GeO$_{4}$Ti in I$\bar{4}$m2, #119
functional: DFT-r2SCAN
volume per atom: 11.0 Å³/atom

C$_{4}$N$_{8}$NaSr$_{2}$Y in P$\bar{1}$, #2
functional: DFT-r2SCAN
E$_{form}$: -0.88 eV atom⁻¹

IrO$_{12}$Sb$_{2}$ScSr$_{4}$ in R$\bar{3}$, #148
functional: the study of doping limits (r2SCAN, against HSE06's band edges)
p-type doping limit above the VBM: 0.72 eV
n-type doping limit below the conduction band minimum: 1.50 eV

Ir$_{8}$O$_{30}$Rb$_{15}$Sc$_{7}$ in C2/m, #12
functional: DFT-HSE06
net spin moment: 0.00 μB per atom

Ca2Y3Ge3 in P63/mcm
functional: DFT-r2SCAN
remark: the magnetic order is undecided
highest magnetic moment on any atom: 0.08 Bohr magnetons
μ$_{0M}$: 0.05 T
absolute DOS spin polarization at E$_{F}$: 38 %

As$_{3}$FePt$_{3}$Sb$_{3}$Te$_{2}$ in P2$_{1}$, #4
functional: DFT-HSE06
calculated lowest direct bandgap: 0.59 eV
calculated band gap with SOC: 0.50 eV

In$_{16}$NiO$_{55}$Sn$_{16}$ in P$\bar{4}$3m, #215
functional: DFT-r2SCAN
net spin moment: 0.00 μB per atom

BiCsLi$_{2}$ in R$\bar{3}$m, #166
functional: r2SCAN+rVV10
calculated band-gap energy: 0.60 eV